r2SCAN meta-GGA gives the (110) orthorhombic IrCuAl2 surface in Cmme, no. 67 (8.6 Å film) a mean nearest-neighbour (NN) spacing of 2.505 angstrom, a slab thickness d between the centres of the outermost atoms of 6.746 angstrom and a shortest interatomic contact of 2.454 angstrom.